Simulation summary

Compound; Symmetry; Case; Functional; Remark; Result; measured
CaSrGe; Pnma, no. 62; -; PBE+D3(BJ); doubtful: it includes the strain energy of another functional's geometry; enthalpy of formation -0.66 eV atom⁻¹; -
InNaTe2 (101) surface; I4/mcm, no. 140; 8.1 Å film; PBE0@PBE; -; calculated E_gap 2.44 eV; -
Ni; Fm-3m; (001) surface, 3.5 Å film; LDA; -; net spin moment 0.72 μ_B/atom; -
MnP-type nickel monosilicide; -; -; PBE; doubtful: it includes the strain energy of another functional's geometry; enthalpy of formation -0.48 eV atom⁻¹; formation enthalpy = -89.6 kJ/mol (298 K)